According to r2SCAN+rVV10, SnNaN [P63mc, hexagonal] has a formation energy of -0.2 eV/atom.
According to r2SCAN+U, the (001) facet of Sr2Cr2F10·H2O [Cmce, orthorhombic] has an ionization energy of 6.8 eV.
At the DFT-HSE06 level, ZnMg2O3 [P-3m1, trigonal] shows a theoretical least direct gap of 5.08 eV, a density of 4.75 g/cm³ and an energy above competing phases of 43 meV/atom.
At the DFT-r2SCAN level, the (10-11) facet of RuV3Zr2 [P63/mmc, hexagonal] shows a work function of 3.3 eV.
At the DFT-r2SCAN level, CaO2 [C2/c, monoclinic] shows a shear modulus of 56 GPa and a Young's modulus of 141 GPa.
At the DFT-PBEsol level, the (10-1) surface of SrCaCrNbO6 [Pc] shows a surface energy of 1.4 J/m2.
At the r2SCAN+rVV10 level, the (0001) facet of Hf4N3 [R3m, rhombohedral] shows a surface energy of 2.5 J/m2.
According to the study of a defect (r2SCAN, against HSE06's band edges, with one trapped carrier's self-interaction removed), substitutional Ga on the Si site (Ga_Si) in cubic perovskite SrSiO3 has a defect's formation energy in mid-gap, under the growth that favours it of -1.22 eV.
At the DFT-HSE06 level, Bi4As2Se3 [P-3m1, trigonal] shows a theoretical least direct gap of 0.68 eV.
According to DFT-r2SCAN, MoTiC2 [P63/mmc, hexagonal] has a bulk modulus of 317 GPa.
According to DFT-r2SCAN, Zr4AlN2 [P63/mmc] has a volume of 16 Å³/atom.
According to DFT-r2SCAN, ordered Hf0.25Zr0.75O2 [P1, triclinic] has a hole self-trapping energy of 0.404 eV and a depth of the self-trapped hole's level of 1.25 eV.
According to DD-r2SCANH with spin-orbit coupling, WPb2O5 [C2/m, monoclinic] has an excess of the least direct gap over the band gap by DD-r2SCANH of 0.41 eV.
According to DFT-r2SCAN, the (001) facet of SnHg11Cs12Sb12Se36 [Cm, monoclinic] has a surface energy of 0.2 J/m2.
At the DFT-PBEsol level, PtMo24W7 [Fm-3m, cubic] shows a formation energy of 0.0 eV/atom.
According to PBE0, InMg16Sr7O24 [Fmm2, orthorhombic] has a volume of 12 Å³/atom.